DFT results

optB88-vdW//rev-vdW-DF2 run on the reaction SiH2I2* → SiH2I* + I* on Co/Si-terminated CoSi(100) precovered with 0.6 iPr-dad per nm², 1.56 nm² cell, iPr-dad: 1,4-diisopropyl-1,4-diazabutadiene (remark: the same calculation in rev-vdW-DF2 missed its lab check on clean surfaces' barriers; the clean surface's value is doubtful; the clean surface's cell may differ in width) finished: difference in gas-referenced transition-state energy between the covered and clean surfaces (covered − clean) = -0.11 eV
rev-vdW-DF2 run on step CH3CH(CH3)OH* → CH3CH(CH2)OH* + H* on hfac-precovered Ir(111) (1.9 hfac/nm²), 1.61 nm² cell, hfac: hexafluoroacetylacetonate (remark: this method missed its lab check on clean surfaces' barriers; the clean surface's cell may differ in width) finished: difference in gas-referenced transition-state energy between the covered and clean surfaces (covered − clean) = -0.17 eV
r2SCAN+rVV10//rev-vdW-DF2 run on reaction Ru(EtCp)2* → Ru(cyclo[C(CH2CH3)CCHCHCH])(EtCp)* + H* on Ru(10-15) precovered with 5.9 O per nm², simulation cell of 1.69 nm² in the surface plane (remark: the same calculation in rev-vdW-DF2 missed its lab check on clean surfaces' barriers; the layer rearranges into a higher form than its reference, and a lower one may exist; the search may have missed a lower arrangement of the layer; it binds differently on the clean surface) finished: difference in gas-referenced transition-state energy between the covered and clean surfaces (covered − clean) = 1.47 eV
RPBE//rev-vdW-DF2 run on IrCl(CO)3* → Ir(CO)3* + Cl* step on IrSi(011) with Si termination, axes b < a < c, and 19.1 Ir per nm² preadsorbed, simulation cell of 1.57 nm² in the surface plane (remark: the clean surface's value is doubtful; it binds differently on the clean surface) finished: difference in gas-referenced transition-state energy between the covered and clean surfaces (covered − clean) = -0.46 eV